DFT results

We ran DD-PBE0 on HSE06 geometries on a carbon substitutional on oxygen paired with a carbon substitutional on oxygen (CO–CO) in monoclinic hafnium(IV) oxide (net charge -1, electron spin 1/2, host O sites with 4 bonds to Hf averaging 2.20 Å and 3 averaging 2.08 Å, symmetry close to C1) and found that its total spin population on the C atoms is 0.61 electrons, its total spin population on the Hf atoms is 0.23 electrons and its total spin population on the O atoms is 0.16 electrons.